First-principles data

crystal; symmetry; functional; energy of the top of the occupied d states [eV]
Ge4 Na1 Pt6; P-6m2; DFT (PBEsol); -1.82
Pt5B2; C2/c; DFT (r2SCAN); -1.26